Simulation summary

monoclinic In₅Au₃Ag₂ in Pm, No. 6 by LDA -> E_form -0.1 eV atom⁻¹